DFT results

## SnGeN2 (space group Ima2), -1.5% biaxial strain in the (001) plane
GGA-PBEsol results
volume per atom: 13.4 Å³/atom

## Hf1 Mo3 N4 (space group P-3m1, no. 164), ε_biax = -3% in the (0001) plane
GGA-PBE results
volume per atom: 10.1 Å³/atom